{"compound": "Pd₅Pt₆Ta", "space_group": "Immm, no. 71", "method": "r2SCAN meta-GGA", "interband contribution to ε2 at 3 eV": 15, "interband contribution to ε2 at 5 eV": 5.8}
{"compound": "K₃Pu₃Se₈Sn", "space_group": "R3̄m, no. 166", "method": "r2SCAN+rVV10", "DOS at EF with SOC [per eV per atom]": 0.63}
{"compound": "Rb2KCu2Br7", "space_group": "I4/mmm", "method": "r2SCAN+rVV10", "mean atomic volume [A^3/atom]": 28.8}
{"compound": "BaRhSn5", "space_group": "P4/mmm", "method": "r2SCAN meta-GGA", "modulus of rigidity (G) [GPa]": 35.0, "Young's modulus of elasticity [GPa]": 88.0, "Poisson's ratio ν": 0.26, "calculated density [g/cm³]": 7.55, "bulk modulus B [GPa]": 60.4, "universal anisotropy index A^U": 0.06}
{"compound": "Ga₂LaPd₂", "space_group": "P4/nmm, no. 129", "method": "r2SCAN meta-GGA", "product of resistivity and electron mean free path along the least favourable axis [×10⁻¹⁶ Ω m²]": 32.7}
{"compound": "BrF₆K₃Ni", "space_group": "P4/mbm, no. 127", "method": "r2SCAN+U", "formation energy [eV/atom]": -2.28}
{"compound": "Li6Co2OF11", "space_group": "P1", "method": "r2SCAN+U", "effective density of states for holes at T = 300 K [cm⁻³]": 1.1e+21, "energy separation to the next valence band of the same spin [eV]": 0.16, "absolute energy difference between the majority- and minority-spin VBMs [eV]": 0.12}
{"compound": "BaHf₂O₇Zn₂", "space_group": "I4/mmm, no. 139", "method": "r2SCAN meta-GGA", "number of electrons in occupied 5p states per Ba atom": 5.9, "occupied Ba 5p band center relative to the valence band maximum [eV]": -10.97, "number of electrons in occupied 3d states per Zn atom": 9.9, "occupied Zn 3d band center relative to the valence band maximum [eV]": -4.85, "number of electrons in occupied 5d states per Hf atom": 1.8, "occupied Hf 5d band center relative to the valence band maximum [eV]": -3.36}
{"compound": "CaNi5B2", "space_group": "Immm", "method": "r2SCAN meta-GGA", "elastic tensor component C11 [GPa]": 251, "elastic tensor component C12 [GPa]": 136, "elastic tensor component C13 [GPa]": 127, "elastic tensor component C22 [GPa]": 277, "elastic tensor component C23 [GPa]": 103, "elastic tensor component C33 [GPa]": 221}
{"compound": "Mo₃S₆Te₂W", "space_group": "P6̄m2, no. 187", "method": "r2SCAN+rVV10", "mean atomic volume [A^3/atom]": 19.7}
{"compound": "B₂GdRh₃", "space_group": "P6/mmm, no. 191", "method": "r2SCAN meta-GGA", "interband contribution to ε2 at 3 eV": 14, "interband contribution to ε2 at 5 eV": 7.5}
{"compound": "Ru", "space_group": "Fmm2", "method": "r2SCAN meta-GGA", "interband contribution to ε2 at 3 eV": 31, "interband contribution to ε2 at 5 eV": 7.1}
{"compound": "CsK3As2O5", "space_group": "Cm", "method": "r2SCAN meta-GGA", "minimum As–O interatomic distance [angstrom]": 1.73, "minimum K–O interatomic distance [angstrom]": 2.63, "minimum Cs–O interatomic distance [angstrom]": 2.99}
{"compound": "Ca4BiSbS", "space_group": "Cmcm", "method": "r2SCAN+rVV10", "average Bader volume per Ca atom [Å³]": 15.8, "average Bader volume per Bi atom [Å³]": 63.3, "average Bader volume per Sb atom [Å³]": 62.1, "average Bader volume per S atom [Å³]": 28.6}
{"compound": "BSe", "space_group": "Fmm2", "method": "r2SCAN+rVV10", "conduction-band mass along the layers [m_0]": 0.31, "electron density-of-states effective mass [m_0]": 1.4, "CB effective density of states at 300 K [cm⁻³]": 4e+19, "ΔE to next CB [eV]": 0.89, "effective mass of a hole (m*h) [m_0]": 0.62, "in-plane hole effective mass [m_0]": 1.9}
{"compound": "C₁₂H₁₀Cl₂HgN₂O₄", "space_group": "P1̄, no. 2", "method": "r2SCAN+rVV10", "calculated direct gap Eg,dir with spin-orbit coupling included [eV]": 2.40}
{"compound": "Al₄Ca₂CuPd₃", "space_group": "P4̄m2, no. 115", "method": "r2SCAN meta-GGA", "real relative permittivity (n² − k²) at 633 nm": -13, "imaginary permittivity ε″ at 633 nm": 9.2}
{"compound": "Rb2BeTe2", "space_group": "Ibam", "method": "r2SCAN+rVV10", "energy separation between the two highest valence bands [eV]": 0.07}
{"compound": "Ag₅Sb", "space_group": "C2/m, no. 12", "method": "r2SCAN meta-GGA", "incompressibility [GPa]": 88}
{"compound": "C₁₁H₁₁IN₂O₂", "space_group": "P1̄, no. 2", "method": "r2SCAN+rVV10", "minimum H–N interatomic distance [angstrom]": 1.03, "minimum C–H interatomic distance [angstrom]": 1.08, "minimum C–O interatomic distance [angstrom]": 1.23, "minimum N–N interatomic distance [angstrom]": 1.29, "minimum C–N interatomic distance [angstrom]": 1.33, "minimum C–C interatomic distance [angstrom]": 1.38}
{"compound": "Ho(C₂O₄)F·4H₂O", "space_group": "C2/c, no. 15", "method": "r2SCAN+rVV10", "calculated density [g/cm³]": 2.76}
{"compound": "Al₂Ir₃Mg", "space_group": "P4/mmm, no. 123", "method": "r2SCAN meta-GGA", "real relative permittivity (n² − k²) at 633 nm": 2.0, "imaginary permittivity ε″ at 633 nm": 13}
{"compound": "BaDyFe₄O₇", "space_group": "P2₁, no. 4", "method": "HSE06 hybrid DFT", "remark": "4f levels left out", "calculated lowest direct bandgap [eV]": 2.34}
{"compound": "Cu₂Pd₅Y₂Zn", "space_group": "P4/mbm, no. 127", "method": "r2SCAN meta-GGA", "formation energy [eV/atom]": -0.64}